Calculated properties

NaHClF [Pmn21] by r²SCAN => mean electronic relative permittivity 2.146, long-wavelength refractive index (mean over directions) 1.465
tetragonal trinickel silicide [I4/mmm] by r²SCAN => density of states within about 0.2 eV of the Fermi level 0.595 states/eV per atom, mean Fermi velocity 3.867 10⁵ m/s, Drude plasma energy (mean over directions) 5.370 eV, Drude plasma energy (in the basal plane) 4.420 eV, Drude plasma energy (along c) 6.886 eV, resistivity times mean free path, ρλ (mean over directions) 8.531 10⁻¹⁶ Ω m²
trigonal HfPbSe3Te [P3m1], ε_biax = +2.4% in the (0001) plane, all other strains zero by r2SCAN+D3(BJ) => lowest optical phonon at the zone centre (negative if imaginary) 15.63 cm⁻¹
tetragonal RbCsZnO2 [I4mm] by r2SCAN+D3(BJ) => mean electron effective mass 0.55 electron masses